Computed values

Zr3Ti2Zn, slab model of the (110) surface, about 9 Å thick, with V for the outermost Ti; r²SCAN; DOS near EF (about ±0.2 eV): 1.156 states/eV per atom
orthorhombic Ag5Al in Cmmm, (010)-oriented surface, 12.1 Å film; GGA-PBEsol (remark: doubtful); DOS near EF (about ±0.2 eV): 0.275 states/eV per atom